DFT results

[optPBE-vdW] BiSb3S4Se2 (Cm): hole eff. mass (directional harmonic avg.) = 0.643 mₑ
[GLLB-SC] BeCdSn2P4 (I-4): hole eff. mass (directional harmonic avg.) = 0.226 mₑ
[HLE16] BaGaAlS4 (barium gallium aluminum sulfide) (P4/nbm): hole eff. mass (directional harmonic avg.) = 1.137 mₑ
[DFT-PBEsol] Cd3Hg2Zn3S8 (cadmium mercury zinc sulfide) (P3m1): hole eff. mass (directional harmonic avg.) = 0.272 mₑ, Hill shear modulus = 20.61 GPa, E_VRH = 55.92 GPa, elastic constant C11 = 89.43 GPa, elastic constant C12 = 50.66 GPa
[r²SCAN+D3(BJ)] SiSTe (P21/c) (remark: doubtful): hole eff. mass (directional harmonic avg.) = 1.428 mₑ
[optB88-vdW] KCdSbI5Br (P1): hole eff. mass (directional harmonic avg.) = 1.371 mₑ
[BEEF-vdW] RbSnH2 (rubidium tin hydride) (C2) (remark: doubtful): hole eff. mass (directional harmonic avg.) = 1.372 mₑ
[DFT (LDA)] Rb3K3OSe2 (Fmm2): hole eff. mass (directional harmonic avg.) = 0.624 mₑ
[DFT-PBEsol] TeSe3O (P1) (remark: doubtful): hole eff. mass (directional harmonic avg.) = 0.774 mₑ
[DFT (LDA)] zinc hexafluorotitanate (ZnTiF6) (C2/m) (remark: doubtful): hole eff. mass (directional harmonic avg.) = 1.341 mₑ
[r²SCAN+D4] Na2Mg2PBi (P4mm) (remark: doubtful): hole eff. mass (directional harmonic avg.) = 0.421 mₑ
[DFT (LDA)] CaBi2SO3 (Cm) (remark: doubtful): hole eff. mass (directional harmonic avg.) = 1.039 mₑ
[r²SCAN+D3(BJ)] Mg2AgInSe4 (I-42m): hole eff. mass (directional harmonic avg.) = 0.445 mₑ
[DFT (r2SCAN)] HgAg2SiTe4 (I-42m) (remark: doubtful: the gap is so narrow that the bands may be inverted): hole eff. mass (directional harmonic avg.) = 0.094 mₑ
[DFT (LDA)] Bi3InS6 (bismuth indium sulfide) (R3m): hole eff. mass (directional harmonic avg.) = 0.321 mₑ
[mBJ] CuInSiSe4 (I-4) (remark: doubtful): hole eff. mass (directional harmonic avg.) = 0.650 mₑ